Calculated properties

crystal & theory & remark & forward barrier from the local minimum just before the transition state [eV] & reverse barrier from the local minimum just after the transition state [eV] \\
\hline
CH₃CH₂CH₂* → CH₃CH₂CH* + H* step on a Mo₅Si₃(110) slab & non-spin-polarized r2SCAN+rVV10//rev-vdW-DF2 & the same calculation in rev-vdW-DF2 missed its lab check; these minima needn't be the lowest & 0.848 & 0.061 \\
the reaction SiCl2* → SiCl* + Cl* on HfSi(210) & non-spin-polarized r2SCAN+rVV10//rev-vdW-DF2 & the same calculation in rev-vdW-DF2 missed its lab check; these minima needn't be the lowest & 0.177 & 0.457 \\
the reaction SiF3N(CH3)2* → SiF2N(CH3)2* + F* on ZrSi2(021) & non-spin-polarized r2SCAN+rVV10//rev-vdW-DF2 & the same calculation in rev-vdW-DF2 missed its lab check; these minima needn't be the lowest & 0.399 & 0.272 \\